First-principles data

r2SCAN gives Hf2Pd5Pt (Pbam) a reflectance (λ = 450 nm) of 62 %, a reflectance (λ = 550 nm) of 62 %, a reflectance (λ = 633 nm) of 57 % and a reflectance (λ = 650 nm) of 57 %.
r2SCAN predicts that La3Ag2Ga (No. 123) has a reflectance (λ = 450 nm) of 51 %, a reflectance (λ = 550 nm) of 55 %, a reflectance (λ = 633 nm) of 58 % and a reflectance (λ = 650 nm) of 59 %.
r2SCAN predicts that TiPdZn2 (No. 216) has a reflectance (λ = 450 nm) of 40 %, a reflectance (λ = 550 nm) of 46 %, a reflectance (λ = 633 nm) of 52 % and a reflectance (λ = 650 nm) of 53 %.
r2SCAN predicts that ZrNbRh6 (No. 194) has a reflectance (λ = 450 nm) of 62 %, a reflectance (λ = 550 nm) of 59 %, a reflectance (λ = 633 nm) of 57 % and a reflectance (λ = 650 nm) of 55 %.